Calculated properties

Compound; Symmetry; Method; Mean distance from the Te site to its 5 nearest neighbours [Å]
YAgTe₂; P2/m, monoclinic; DFT-r2SCAN; 2.991